[DFT-HSE06] Na14Zn2S9 (space group P-3): calculated electronic band gap = 3.4 eV
[DFT-r2SCAN] MgMn6Si6 (space group P6/mmm): net magnetic moment μ = 0.0 μB per atom
[DFT-r2SCAN] La2RhGe2 (space group C2/m): N_5d(E_F) of La in states/(eV·La atom) = 0.72, N_4f(E_F) of La in states/(eV·La atom) = 0.080, N_4d(E_F) of Rh in states/(eV·Rh atom) = 0.62, N_4s(E_F) of Ge in states/(eV·Ge atom) = 0.020, N_4p(E_F) of Ge in states/(eV·Ge atom) = 0.49
[DFT-r2SCAN] Tl3B3S10 (space group P-1): elastic tensor component C45 = 4.6 GPa, elastic tensor component C46 = -5.9 GPa, elastic tensor component C56 = -3.4 GPa
[r2SCAN+rVV10] C30H18F12N6P2RhS6 (space group C2/m): 2p orbital population per N atom (occupied states) = 3.0, DOS-weighted average of E − E_VBM over occupied N 2p states = -6.21 eV, 1s orbital population per H atom (occupied states) = 0.6, DOS-weighted average of E − E_VBM over occupied H 1s states = -7.41 eV, 3p orbital population per S atom (occupied states) = 3.7, DOS-weighted average of E − E_VBM over occupied S 3p states = -4.70 eV
[r2SCAN+rVV10] C10H12N6O2 (space group P21/c): linear pressure coefficient of E_g = -165 meV/GPa, calculated dE_g/d ln V = 2.58 eV, calculated logarithmic volume derivative of the minimum direct bandgap = 0.85 eV, incompressibility K = 15.6 GPa
[DFT-HSE06] SrNi3(CO3)4 (space group R32): calculated electronic band gap = 5.0 eV
[DFT-r2SCAN] MgWRu2 (space group Fm-3m): lightness (L*) = 81, CIELAB a* = 0.00, b* value = -4, chroma in the CIE L*a*b* colour space = 4
[r2SCAN+rVV10] CsTlY2Se4 (space group P-6m2): formation enthalpy = -1.8 eV atom⁻¹
[DFT-r2SCAN] Ag15In4Ga (space group P4/mmm): C_abs/V of a small sphere in water (400–700 nm) = 22 μm²/μm³, C_abs/V of a small sphere in water (700–1350 nm) = 1.6 μm²/μm³
[DFT-r2SCAN] Ta2Pt9Al (space group P4/mmm): interband part of Im ε(ω) at a photon energy of 3 eV = 31, interband part of Im ε(ω) at a photon energy of 5 eV = 9.2
[DFT-r2SCAN] CoPSe (space group Pca21): calculated smallest direct band-gap energy E_g,dir = 1.46 eV